Simulation summary

With GW (G₀W₀@PBE), we obtain for InAl₂N₃ [P3m1] (-3% biaxial strain in the (0001) plane) a calculated band gap of 1.9 eV. Calculations on phenacite-type Ge₃N₄ (-4.5% biaxial strain in the (0001) plane) with HSEsol yield a calculated smallest direct gap of 4.019 eV.